Computed values

- solid Ir(C6H8)(C5H4Me) (C6H8 has SMILES C1=CCCC=C1), P21/c molecular crystal with 4 formula units in the primitive unit cell: r2SCAN+rVV10//rev-vdW-DF2 (remark: the same calculation in rev-vdW-DF2 missed its lab check on differences between like compounds) sublimation energy excluding zero-point and thermal contributions 108.3 kJ/mol, Δ_subH at 298 K 102.6 kJ/mol
- solid Hf(C5Me5)(BH4)2Cl, molecular crystal, space group P21/c, 4 formula units per primitive cell, hypothetical packing copied from the Zr analogue: r2SCAN+rVV10//rev-vdW-DF2 (remark: the same calculation in rev-vdW-DF2 missed its lab check on differences between like compounds) sublimation energy excluding zero-point and thermal contributions 107.7 kJ/mol, enthalpy of sublimation at 298 K, estimated as the static sublimation energy minus 2RT 102.7 kJ/mol
- sublimation of WOCl₄, chain structure, space group I4, 1 formula unit per primitive cell: PBE0-D4//rev-vdW-DF2 (remark: the same calculation in rev-vdW-DF2 missed its lab check on differences between like compounds) sublimation energy excluding zero-point and thermal contributions 102.3 kJ/mol, Δ_subH at 298 K 97.6 kJ/mol, D4 vdW part of the vibrationless sublimation energy 90.5 kJ/mol
- solid C2H6Cl3NOSi (SMILES CN(C)O[Si](Cl)(Cl)Cl), P21/c molecular crystal with 8 formula units in the primitive unit cell: r2SCAN-D4//rev-vdW-DF2 (remark: the same calculation in rev-vdW-DF2 missed its lab check on differences between like compounds) sublimation energy excluding zero-point and thermal contributions 60.0 kJ/mol, enthalpy of sublimation at 298 K, estimated as the static sublimation energy minus 2RT 55.0 kJ/mol, D4 vdW part of the vibrationless sublimation energy 36.8 kJ/mol
- process 1/4 Mo₄F₂₀ (solid) → MoF₅ (gas), molecular crystal, space group C2/m, Z = 1 in the primitive cell: r2SCAN+rVV10//rev-vdW-DF2 (remark: the same calculation in rev-vdW-DF2 missed its lab check on differences between like compounds) sublimation energy excluding zero-point and thermal contributions 127.9 kJ/mol, Δ_subH at 298 K 122.8 kJ/mol
- solid Fe(tmeda)(hfac)2, P21/c molecular crystal with 4 formula units in the primitive unit cell: r2SCAN-D4//rev-vdW-DF2 (remark: the same calculation in rev-vdW-DF2 missed its lab check on differences between like compounds) sublimation energy excluding zero-point and thermal contributions 124.4 kJ/mol, enthalpy of sublimation at 298 K, estimated as the static sublimation energy minus 2RT 119.5 kJ/mol, D4 vdW part of the vibrationless sublimation energy 75.0 kJ/mol
- solid Co(C6H12N3S2)3 (C6H12N3S2 has SMILES CN(C)C(=S)N=C([S-])N(C)C), molecular crystal, space group Pca21, 4 formula units per primitive cell: PBE0-D4//rev-vdW-DF2 (remark: the same calculation in rev-vdW-DF2 missed its lab check on differences between like compounds) sublimation energy excluding zero-point and thermal contributions 207.7 kJ/mol, Δ_subH at 298 K 200.6 kJ/mol, D4 vdW part of the vibrationless sublimation energy 203.8 kJ/mol
- solid Co(C10H20N3S2)3 (C10H20N3S2 has SMILES CCN(CC)C(=S)N=C([S-])N(CC)CC), P21/c molecular crystal with 4 formula units in the primitive unit cell: rev-vdW-DF2 (remark: this method missed its lab check on differences between like compounds; this functional's sublimation energies depend on the pseudopotentials) sublimation energy excluding zero-point and thermal contributions 264.7 kJ/mol, enthalpy of sublimation at 298 K, estimated as the static sublimation energy minus 2RT 259.8 kJ/mol, crystal dissociation energy into unrelaxed monomers 292.1 kJ/mol, conformational energy change from the in-crystal to the relaxed gas-phase geometry -27.4 kJ/mol
- solid Rh(cod)(C5H5), molecular crystal, sp. gr. P21/c, Z(primitive) = 4, assumed isotypic with the Co analogue: PBE0-D4//rev-vdW-DF2 (remark: the same calculation in rev-vdW-DF2 missed its lab check on differences between like compounds) sublimation energy excluding zero-point and thermal contributions 94.5 kJ/mol, Δ_subH at 298 K 89.0 kJ/mol, D4 vdW part of the vibrationless sublimation energy 103.5 kJ/mol
- sublimation Ga3(NMe2)3H6(s) → Ga3(NMe2)3H6(g), P21/c molecular crystal with 4 formula units in the primitive unit cell: r2SCAN+rVV10//rev-vdW-DF2 (remark: the same calculation in rev-vdW-DF2 missed its lab check on differences between like compounds) sublimation energy excluding zero-point and thermal contributions 93.1 kJ/mol, Δ_subH at 298 K 89.5 kJ/mol
- solid Ga(PMe3)H3, molecular crystal, space group P21/m, 2 formula units per primitive cell: r2SCAN+rVV10//rev-vdW-DF2 (remark: the same calculation in rev-vdW-DF2 missed its lab check on differences between like compounds) sublimation energy excluding zero-point and thermal contributions 82.3 kJ/mol, Δ_subH at 298 K 76.8 kJ/mol
- solid Zn(bipy)(acac)2, molecular solid, SG P212121, 4 f.u./primitive cell: PBE0-D4//rev-vdW-DF2 (remark: the same calculation in rev-vdW-DF2 missed its lab check on differences between like compounds) sublimation energy excluding zero-point and thermal contributions 172.4 kJ/mol, enthalpy of sublimation at 298 K, estimated as the static sublimation energy minus 2RT 167.5 kJ/mol, D4 vdW part of the vibrationless sublimation energy 157.9 kJ/mol
- solid Rh(C6H10O)(C5H5) (C6H10O has SMILES C=CCOCC=C), molecular crystal, sp. gr. P21/c, Z(primitive) = 4, assumed isotypic with the Co analogue: PBE0-D4//rev-vdW-DF2 (remark: the same calculation in rev-vdW-DF2 missed its lab check on differences between like compounds) sublimation energy excluding zero-point and thermal contributions 96.0 kJ/mol, enthalpy of sublimation at 298 K, estimated as the static sublimation energy minus 2RT 91.0 kJ/mol, D4 vdW part of the vibrationless sublimation energy 97.4 kJ/mol
- solid Ni(C12H28NP2Te)2 (C12H28NP2Te has SMILES CC(C)P(N=P([Te-])(C(C)C)C(C)C)C(C)C), molecular crystal, space group P1̄, Z = 1 in the primitive cell: r2SCAN+rVV10//rev-vdW-DF2 (remark: the same calculation in rev-vdW-DF2 missed its lab check on differences between like compounds) sublimation energy excluding zero-point and thermal contributions 205.2 kJ/mol, Δ_subH at 298 K 201.8 kJ/mol
- the sublimation Ga2(tBu)4(CH5N2)2(s) → Ga2(tBu)4(CH5N2)2(g) (CH5N2 has SMILES CN[NH-]), molecular crystal, space group P21/c, 4 formula units per primitive cell: rev-vdW-DF2 (remark: this method missed its lab check on differences between like compounds; this functional's sublimation energies depend on the pseudopotentials) sublimation energy excluding zero-point and thermal contributions 142.1 kJ/mol, enthalpy of sublimation at 298 K, estimated as the static sublimation energy minus 2RT 137.2 kJ/mol, crystal dissociation energy into unrelaxed monomers 145.8 kJ/mol, conformational energy change from the in-crystal to the relaxed gas-phase geometry -3.6 kJ/mol
- sublimation In2(dmae)2(Me)4(s) → In2(dmae)2(Me)4(g), molecular crystal, space group Pccn, 4 formula units per primitive cell: r2SCAN-D4//rev-vdW-DF2 (remark: the same calculation in rev-vdW-DF2 missed its lab check on differences between like compounds) sublimation energy excluding zero-point and thermal contributions 112.2 kJ/mol, enthalpy of sublimation at 298 K, estimated as the static sublimation energy minus 2RT 107.3 kJ/mol, D4 vdW part of the vibrationless sublimation energy 71.9 kJ/mol
- solid Ti(C4H12AsClN2)(NMe2)Cl3 (C4H12AsClN2 has SMILES CN(C)[As](Cl)N(C)C), molecular crystal, space group P21/c, 4 formula units per primitive cell: PBE0-D4//rev-vdW-DF2 (remark: the same calculation in rev-vdW-DF2 missed its lab check on differences between like compounds) sublimation energy excluding zero-point and thermal contributions 116.8 kJ/mol, enthalpy of sublimation at 298 K, estimated as the static sublimation energy minus 2RT 111.9 kJ/mol, D4 vdW part of the vibrationless sublimation energy 111.6 kJ/mol
- the sublimation 1/2 Al2(C5H9O2)2(C4H9)4(s) → AlC13H27O2(g) (C5H9O2 has SMILES [O-]CC1CCCO1, C4H9 has SMILES [CH2-]C(C)C), molecular crystal, space group P-1, 1 formula unit per primitive cell: r2SCAN-D4//rev-vdW-DF2 (remark: the same calculation in rev-vdW-DF2 missed its lab check on differences between like compounds) sublimation energy excluding zero-point and thermal contributions 164.8 kJ/mol, enthalpy of sublimation at 298 K, estimated as the static sublimation energy minus 2RT 159.8 kJ/mol
- process 1/2 Ta₂I₁₀ (solid) → TaI₅ (gas), molecular crystal, P1̄, Z = 1 per primitive cell, hypothetical packing taken from the Nb analogue: rev-vdW-DF2 (remark: this method missed its lab check on differences between like compounds; this functional's sublimation energies depend on the pseudopotentials) sublimation energy excluding zero-point and thermal contributions 141.0 kJ/mol, Δ_subH at 298 K 136.1 kJ/mol
- solid Zr(C8H14NO2)2(OtBu)2 (C8H14NO2 has SMILES CC1(C)COC(C(C)(C)[O-])=N1), molecular solid with P21/c symmetry, 4-formula-unit primitive cell, idealized ordered version of a disordered crystal: PBE0-D4//rev-vdW-DF2 (remark: the same calculation in rev-vdW-DF2 missed its lab check on differences between like compounds) sublimation energy excluding zero-point and thermal contributions 111.7 kJ/mol, enthalpy of sublimation at 298 K, estimated as the static sublimation energy minus 2RT 106.7 kJ/mol, D4 vdW part of the vibrationless sublimation energy 128.1 kJ/mol
- solid Ru(C9H12)(C6H10)(CO) (C9H12 has SMILES C1=CC2CC=CC(C1)C2, C6H10 has SMILES C=C(C)C(=C)C), P1̄ molecular crystal with 2 formula units in the primitive unit cell: r2SCAN-D4//rev-vdW-DF2 (remark: the same calculation in rev-vdW-DF2 missed its lab check on differences between like compounds) sublimation energy excluding zero-point and thermal contributions 99.7 kJ/mol, enthalpy of sublimation at 298 K, estimated as the static sublimation energy minus 2RT 94.7 kJ/mol, D4 vdW part of the vibrationless sublimation energy 68.3 kJ/mol
- solid Fe(C7H7O)2 (C7H7O has SMILES CC([O-])=C1C=CC=C1), molecular crystal, space group P21/c, 4 formula units per primitive cell: rev-vdW-DF2 (remark: this method missed its lab check on differences between like compounds; this functional's sublimation energies depend on the pseudopotentials) sublimation energy excluding zero-point and thermal contributions 132.1 kJ/mol, Δ_subH at 298 K 125.6 kJ/mol, crystal dissociation energy into unrelaxed monomers 148.9 kJ/mol, conformational energy change from the in-crystal to the relaxed gas-phase geometry -16.8 kJ/mol
- the sublimation 1/2 Zn2(C6H10NS2)4(s) → ZnC12H20N2S4(g) (C6H10NS2 has SMILES S=C([S-])N1CCCCC1), molecular crystal, space group P-1, 1 formula unit per primitive cell: rev-vdW-DF2 (remark: this method missed its lab check on differences between like compounds; this functional's sublimation energies depend on the pseudopotentials) sublimation energy excluding zero-point and thermal contributions 171.7 kJ/mol, enthalpy of sublimation at 298 K, estimated as the static sublimation energy minus 2RT 166.7 kJ/mol
- solid Ti(C18H15As)Cl4 (C18H15As has SMILES c1ccc([As](c2ccccc2)c2ccccc2)cc1), P21/c molecular crystal with 4 formula units in the primitive unit cell: rev-vdW-DF2 (remark: this method missed its lab check on differences between like compounds; this functional's sublimation energies depend on the pseudopotentials) sublimation energy excluding zero-point and thermal contributions 149.7 kJ/mol, enthalpy of sublimation at 298 K, estimated as the static sublimation energy minus 2RT 144.8 kJ/mol, crystal dissociation energy into unrelaxed monomers 155.1 kJ/mol, conformational energy change from the in-crystal to the relaxed gas-phase geometry -5.3 kJ/mol
- solid Sn(C6H11S)4 (C6H11S has SMILES [S-]C1CCCCC1), P42/n molecular crystal with 2 formula units in the primitive unit cell: rev-vdW-DF2 (remark: this method missed its lab check on differences between like compounds; this functional's sublimation energies depend on the pseudopotentials) sublimation energy excluding zero-point and thermal contributions 184.8 kJ/mol, Δ_subH at 298 K 183.2 kJ/mol, crystal dissociation energy into unrelaxed monomers 192.7 kJ/mol, conformational energy change from the in-crystal to the relaxed gas-phase geometry -7.9 kJ/mol
- solid Ni(C12H28NP2STe)2 (C12H28NP2STe has SMILES CC(C)P(=S)(N=P([Te-])(C(C)C)C(C)C)C(C)C), molecular crystal, space group P-1, 1 formula unit per primitive cell: r2SCAN+rVV10//rev-vdW-DF2 (remark: the same calculation in rev-vdW-DF2 missed its lab check on differences between like compounds) sublimation energy excluding zero-point and thermal contributions 229.3 kJ/mol, Δ_subH at 298 K 226.5 kJ/mol
- solid Hf(mmp)2(OtBu)2, molecular crystal, space group P212121, 4 formula units per primitive cell, an ordered model of a disordered crystal: r2SCAN-D4//rev-vdW-DF2 (remark: the same calculation in rev-vdW-DF2 missed its lab check on differences between like compounds) sublimation energy excluding zero-point and thermal contributions 112.9 kJ/mol, enthalpy of sublimation at 298 K, estimated as the static sublimation energy minus 2RT 108.0 kJ/mol, D4 vdW part of the vibrationless sublimation energy 77.2 kJ/mol
- sublimation Al3(NMe2)3H6(s) → Al3(NMe2)3H6(g), P21/c molecular crystal with 4 formula units in the primitive unit cell: rev-vdW-DF2 (remark: this method missed its lab check on differences between like compounds; this functional's sublimation energies depend on the pseudopotentials) sublimation energy excluding zero-point and thermal contributions 103.7 kJ/mol, Δ_subH at 298 K 100.0 kJ/mol, crystal dissociation energy into unrelaxed monomers 107.1 kJ/mol, conformational energy change from the in-crystal to the relaxed gas-phase geometry -3.4 kJ/mol
- solid Zn(C10H18NO)2 (C10H18NO has SMILES CCC(CC)N=C(C)C=C(C)[O-]), P21/c molecular crystal with 4 formula units in the primitive unit cell: rev-vdW-DF2 (remark: this method missed its lab check on differences between like compounds; this functional's sublimation energies depend on the pseudopotentials) sublimation energy excluding zero-point and thermal contributions 141.3 kJ/mol, enthalpy of sublimation at 298 K, estimated as the static sublimation energy minus 2RT 136.3 kJ/mol, crystal dissociation energy into unrelaxed monomers 149.4 kJ/mol, conformational energy change from the in-crystal to the relaxed gas-phase geometry -8.1 kJ/mol
- Mo(C₅H₅)(CO)₃H(s), P21/c molecular crystal with 4 formula units in the primitive unit cell: r2SCAN-D4//rev-vdW-DF2 (remark: the same calculation in rev-vdW-DF2 missed its lab check on differences between like compounds) sublimation energy excluding zero-point and thermal contributions 81.2 kJ/mol, Δ_subH at 298 K 75.8 kJ/mol, D4 vdW part of the vibrationless sublimation energy 44.5 kJ/mol
- solid Mo(iPr-amd)(C5Me5)(CO)2, molecular crystal, SG Pnma, 4 f.u./primitive cell: rev-vdW-DF2 (remark: this method missed its lab check on differences between like compounds; this functional's sublimation energies depend on the pseudopotentials) sublimation energy excluding zero-point and thermal contributions 129.4 kJ/mol, enthalpy of sublimation at 298 K, estimated as the static sublimation energy minus 2RT 124.5 kJ/mol, crystal dissociation energy into unrelaxed monomers 132.6 kJ/mol, conformational energy change from the in-crystal to the relaxed gas-phase geometry -3.2 kJ/mol
- sublimation Zn2(C10H14NO)2(Et)2(s) → Zn2(C10H14NO)2(Et)2(g) (C10H14NO has SMILES Cc1cccc(CC(C)(C)[O-])n1), molecular crystal, space group P1, 1 formula unit per primitive cell: PBE0-D4//rev-vdW-DF2 (remark: the same calculation in rev-vdW-DF2 missed its lab check on differences between like compounds) sublimation energy excluding zero-point and thermal contributions 150.5 kJ/mol, enthalpy of sublimation at 298 K, estimated as the static sublimation energy minus 2RT 145.5 kJ/mol, D4 vdW part of the vibrationless sublimation energy 161.5 kJ/mol